First-principles data

PBE gives TeMoO<sub>6</sub> [P4mm] (remark: doubtful) a formation energy per atom of -1.27 eV/atom.
PBEsol predicts that Co2SSe [C222] (on the lattice of Fe2SSe) has a magnetization M of 0.00 μB per atom.
PBEsol0 gives HfSnO4 [Pmma] (-4.5% biaxial strain in the (100) plane, other dimensions held) a calculated electronic band gap of 5.91 eV.
revPBE predicts that NiAg [R-3m] (remark: doubtful: it includes the strain energy of another functional's geometry) has a structural energy difference relative to the Cmmm form of -45.07 meV per atom.